According to PBE0-D3(BJ)//ωB97X-D3(BJ), the gas-phase dissociative electron attachment e⁻ + Si(CH2Ph)Cl3 → SiCl3⁻ + CH2Ph (remark: not checked against measurements) has a thermochemical threshold at 0 K of 0.51 eV.
According to B2GP-PLYP-D3(BJ)//ωB97X-D3(BJ), the gas-phase dissociative ionization e⁻ + SnCl2(PMe3) → SnCl2⁺ + PMe3 + 2 e⁻ (remark: not checked against measurements) has a thermochemical threshold at 0 K of 11.17 eV.
At the B2GP-PLYP-D3(BJ)//ωB97X-D3(BJ) level, the gas-phase dissociative electron attachment e⁻ + phenol → C6H5O⁻ (SMILES Oc1[c]cccc1) + H (remark: not checked against measurements) shows a thermochemical threshold at 0 K of 3.10 eV.
At the B2GP-PLYP-D3(BJ)//ωB97X-D3(BJ) level, the reaction RuF5(g) + e⁻ → RuF4(g) + F⁻(g) (remark: not checked against measurements) shows a thermochemical threshold at 0 K of -0.76 eV.
At the B2GP-PLYP-D3(BJ)//ωB97X-D3(BJ) level, the gas-phase dissociative ionization e⁻ + Hf(NMe2)2(OH)2 → Hf(NMe2)2(OH) + OH⁺ + 2 e⁻ (remark: not checked against measurements) shows a thermochemical threshold at 0 K of 18.67 eV.
At the ωB97M-V//ωB97X-D3(BJ) level, the reaction SiF3(OSiH3)(g) + e⁻ → SiF2(OSiH3)⁺(g) + F(g) + 2e⁻ (remark: not checked against measurements) shows a thermochemical threshold at 0 K of 14.81 eV.
At the r2SCAN-D4//ωB97X-D3(BJ) level, the ionizing collision of an electron with a free BBrI2 molecule producing BI2 + Br⁺ + 2e (remark: not checked against measurements) shows a thermochemical threshold at 0 K of 15.86 eV.
According to CCSD(T)//ωB97X-D3(BJ), the reaction GeH2Cl2(g) + e⁻ → GeHCl2⁺(g) + H(g) + 2e⁻ (remark: not checked against measurements) has a thermochemical threshold at 0 K of 11.62 eV.